Simulation summary

rhombohedral MoSeTe [No. 160], two-dimensional structure, 2-layer slab by r²SCAN+D3(BJ) => CBM effective mass 0.58 m_e
trigonal TiMo₃Al₂C₂ [No. 156], phosphorus-for-carbon substitution (PC) (next to 3 Mo and 3 Ti), 1/8 substitution by DFT (PBEsol) => unit-cell parameter a 3.048 Å, lattice parameter c 13.39 Å, mean dopant–neighbour distance over the 6 closest atoms 2.259 Å, ΔV_atom/V_atom 2.781 %
Ga2AlAs3 [P3m1], (11-20) surface, 10.2 Å film by PET-MAD-S 1.6 (machine-learned potential) => surface energy 0.74 J m⁻²
orthorhombic IrSnO₄ [No. 65], (100) face, thickness t = 6.6 Å by DFT (PBE) => avg. NN distance rNN 1.979 Å, slab thickness between the outermost nuclei 6.036 Å, shortest interatomic distance d_min 1.930 Å